GW (G0W0 from HSE06) gives CuPt-ordered InGaSb2 a theoretical min. direct gap of 0.22 eV, a quasiparticle weight at the valence band maximum of 0.75 and a quasiparticle weight at the conduction band minimum of 0.75. When Ga0.5In0.5Sb (alloy, F-43m) is measured, the band gap is 0.43 eV.